Within DFT (PBEsol), Al$_{4}$N$_{3}$P (Cm, no. 8) (shear strain of +2.25% between the [010] and [100] directions) (remark: without LO-TO splitting) is found to have a highest zone-center phonon of 641 cm⁻¹.
Ba2IrO6Zn (Fm-3m) (+1% equibiaxial strain in (001)) was studied in vdW-DF-cx (remark: not the ground state), where its density of states within about 0.2 eV of the Fermi level equals 0.424 states/eV per atom, its spin polarisation near the Fermi level equals 29.20 % and its largest spin moment on one atom equals 1.224 μB.
HgZnSeS (Cc) (+2.4% uniaxial strain along [010], other dimensions held) was studied in Stillinger-Weber (force field), where its lowest optical phonon at the zone centre (negative if imaginary) equals 77.31 cm⁻¹.
Within r2SCAN meta-GGA, ordered Sc$_{0.5}$In$_{0.5}$N (R3m, no. 160) is found to have a lowest optical phonon at the zone centre (negative if imaginary) of 68.80 cm⁻¹.
Within r2SCAN meta-GGA, NbAl (Fd$\bar{3}$m, no. 227) (cell parameters taken from WAl) is found to have a density of states within about 0.2 eV of the Fermi level of 0.688 states/eV per atom, a Drude plasma energy (mean over directions) of 5.552 eV and a resistivity times mean free path, ρλ (mean over directions) of 9.787 10⁻¹⁶ Ω m².
Within r2SCAN meta-GGA, zinc blende beryllium telluride (-0.75% [110] uniaxial strain) is found to have a density of 5.020 g/cm³, a mean distance to the nearest neighbour of 2.445 Å, a shortest distance from Be to its first shell of neighbours of 2.445 Å, a longest distance from Be to its first shell of neighbours of 2.452 Å and a mean transverse strain of 0.149 %. Experiment gives unstrained BeTe (zincblende, F-43m) a density of 5.09 g/cm³ (calculated (X-ray) density).
ZnTe (R3m) was studied in r2SCAN meta-GGA, where its lowest optical phonon at the zone centre (negative if imaginary) equals 30.59 cm⁻¹, its mean electronic relative permittivity equals 7.693 and its long-wavelength refractive index (mean over directions) equals 2.774. As measured, ZnTe (F-43m) has a refractive index of 3.1 (300 K, near band gap, long-wavelength side). As measured, ZnTe (zincblende, F-43m) has an electronic permittivity of 7.3.
Ba$_{3}$Sc$_{2}$ZrS$_{9}$ (P$\bar{3}$m1, no. 164) was studied in MS-PBEl (remark: doubtful: it includes the strain energy of another functional's geometry), where its formation energy equals -1.77 eV per atom.